Sn3Ge2Si3 (P3m1), neutral Si vacancy (site 3 of 3), 32-atom cell, from the pure elements
functional: DFT-PBEsol
defect formation energy: -0.35 eV